Computed values

[HSE06 at r2SCAN's lattice] α-SnO (P4/nmm), In on Sn's site next to N on O's site, charge 0, Cs symmetry: mean N–Sn distance (defect N to 3 Sn neighbours) = 2.157 Å